Within r2SCAN+rVV10, a surface O atom (bonded to Si; accepting an H bond from N, accepting an H bond from O; 0.4 Å below the adsorbate-free surface's top heavy atom) beside reacted SiMe3(NEt2) (turned into C7H20NSi (with H from the slab, with no bond to the surface)) on amorphous SiO<sub>2</sub> bearing 4.1 OH groups per square nanometer (coverage 0.69 per nm²) (remark: one small patch, and a learned potential made the glass; the surface is metastable, as it has a lower form; other products may be lower) is found to have an internuclear distance of the oxygen-silicon bond of 1.58 Å, an accepted H-bond length (H···acceptor, O donor) of 1.65 Å and an accepted H-bond length (H···acceptor, N donor) of 1.44 Å.